First-principles data

Ca23MgSn4O32 [Cmmm] was studied in r2SCANh, where its calculated Eg equals 4.77 eV.
Within r2SCAN+rVV10, MnGeTe3 [R-3] is found to have a net magnetic moment μ of 0.80 μB/atom.